First-principles data

gaseous Ga(Me-amd), name: (N,N'-dimethylacetamidinato)gallium / B2GP-PLYP-D3(BJ)//ωB97X-D3(BJ) (remark: not checked against measurements; the ion is at best metastable) / anion vertical detachment energy (the anion is rearranged): 0.21 eV
MgO (space group Fm-3m), interstitial B, charge +3, no free-carrier scattering, 1e20 defects/cm³ / HSE06 (partly with r2SCAN force constants) + T-matrix and Boltzmann transport (remark: the same calculation in r2SCAN missed its lab check on dopants that give free carriers; the defect's scattering is probably a little low) / reduction of the lattice thermal conductivity at 300 K: 34 % / added thermal resistivity at 300 K: 9.4 m K/kW
electron-impact cracking of IrCl(NH2) gas to Ir(NH2)⁺ + Cl + 2e⁻ / B2GP-PLYP-D3(BJ)//ωB97X-D3(BJ) (remark: not checked against measurements; a ground state's spin is unsure; spin-contaminated) / thermochemical threshold energy at 0 K: 11.86 eV
180° domain wall on (110) in polar orthorhombic (Pca21) Hf0.5Zr0.5O2, a twin that exchanges a and b, by the operation (b,-a,-c), cations ordered in planes that alternate along c / HSE06 on r2SCAN+rVV10 geometries (remark: not checked against measurements; the cell's two walls differ) / wall energy: 488.7 mJ/m² / barrier for the whole wall to move one step (with oxygen staying in its cation tetrahedron): 96.5 mJ/m²